DFT results

When Ac₂IrBr in R3̄m, No. 166 is calculated with r²SCAN+rVV10, the imaginary part of the dielectric constant due to interband transitions at 3 eV is 8.4 and the imaginary part of the dielectric constant due to interband transitions at 5 eV is 5.6.
When NpTi2O6 in C2/m is calculated with r²SCAN+U, the Np spin moment magnitude (with SOC) is 2.50 Bohr magnetons and the total spin moment (SOC included) is 2.88 μB per formula unit.
We ran r²SCAN on Ti₅NbZn₆ in Immm, No. 71 and found that its highest spin moment in any atom-centred sphere is 0.77 Bohr magnetons.
When X2-LSO in C2/c, No. 15 is calculated with r²SCAN, the B/G is 1.62, the longitudinal elastic wave velocity (vl) is 5.20 km/s, the transverse speed of sound is 3.03 km/s, the mean sound speed is 3.36 km/s, the Debye temperature TD is 428 K and the κ_min is 1.1 W/m·K.
We ran r²SCAN on Sr3Mg4Au4 in Immm and found that its G is 20.1 GPa, its modulus of elasticity is 53.2 GPa, its Poisson's coefficient ν is 0.32, its crystal density is 6.93 g/cc, its hydrostatic bulk modulus is 48.9 GPa and its universal anisotropy factor AU is 0.98.
We ran HSE06 on K3TlFe2Cl9 in Cm and found that its calculated minimum direct band gap is 1.95 eV and its calculated fundamental gap including spin–orbit effects is 1.54 eV.
When Li₂PbTcCl₈ in P1̄, No. 2 is calculated with r²SCAN+rVV10, the energy offset ΔE to the next same-spin valence band is 0.05 eV.
We ran r²SCAN on HfNb₆Sn₆ in P6/mmm, No. 191 and found that its lightness in the CIE L*a*b* color space is 77, its CIELAB a* (+ red, − green) is 2, its yellowness (b*) is 4 and its chroma (C*ab) is 4.
When Nb2Ge in P4/nmm is calculated with r²SCAN, the closest Nb–Ge contact distance is 2.66 Å and the shortest Nb–Nb distance is 2.66 Å.
We ran r²SCAN+rVV10 on CsRb2TlCl4 in P2/m and found that its average partial charge on cesium by Bader partitioning is 0.84 e, its average partial charge on rubidium by Bader partitioning is 0.85 e, its average partial charge on thallium by Bader partitioning is 0.73 e and its average partial charge on chlorine by Bader partitioning is -0.82 e.
We ran r²SCAN on MoMnIrSi in F4̄3m, No. 216 and found that its closest Mn–Ir contact distance is 2.59 Å, its closest Mo–Mn contact distance is 2.59 Å and its closest Mo–Si contact distance is 2.59 Å.
When K₉Sm₃Si₁₂O₃₂F₂ in P1̄, No. 2 is calculated with r²SCAN, the B/G is 1.75, the longitudinal elastic wave velocity (vl) is 5.59 km/s, the transverse speed of sound is 3.19 km/s, the mean sound speed is 3.54 km/s, the Debye temperature TD is 424 K and the κ_min is 1.1 W/m·K.
We ran r²SCAN on Sm₅Ir₂O₁₂ in C2/m, No. 12 and found that its electron density-of-states effective mass is 20 mₑ, its effective conduction band density of states (300 K) is 2.2e+21 cm^-3, its energy separation to the next conduction band of the same spin is 0.00 eV, its effective mass of holes is 4.9 mₑ, its hole DOS effective mass is 4.4 mₑ and its valence band effective density of states Nv at 300 K is 2.3e+20 cm^-3.
We ran r²SCAN on V₄GaAl₄ in I4/mmm, No. 139 (remark: metallic, and in good metals electrons carry most of the heat) and found that its B/G is 1.37, its longitudinal elastic wave velocity (vl) is 6.73 km/s, its transverse speed of sound is 4.09 km/s, its mean sound speed is 4.52 km/s, its Debye temperature TD is 549 K and its κ_min is 1.4 W/m·K.
When Sr₄La₂Bi₃O₂ in I4/mmm, No. 139 is calculated with r²SCAN+rVV10, the lightness in the CIE L*a*b* color space is 65, the CIELAB a* (+ red, − green) is -5, the yellowness (b*) is -1 and the chroma (C*ab) is 5.
When U₂FeAl₂₀ in I4̄2m, No. 121 is calculated with r²SCAN, the highest spin moment in any atom-centred sphere is 2.09 Bohr magnetons, the mean spin-splitting energy over the uppermost 1 eV of the occupied bands is 0.038 eV, the mean spin splitting ⟨ΔEs⟩ of the empty bands (lowest 1 eV) is 0.037 eV, the largest transport spin polarization is 7 % and the E(best non-AM order) − E(best AM order) is 5.8 meV per magnetic atom.